Computed values

Task: estimate the PBEsol result for CoPtZnO4 in Imma (remark: doubtful).
Answer: cell length c 8.713 Å

Task: estimate the r2SCAN result for NiAu3In in I4mm (under biaxial strain of -2% in the (100) plane).
Answer: cell length c 16.91 Å, density ρ 15.01 g/cm3, average nearest-neighbor distance 2.755 Å, minimum distance from Au to its nearest neighbors 2.648 Å, first-shell Au bond distance (max.) 3.261 Å and strain perpendicular to the (100) plane 4.192 %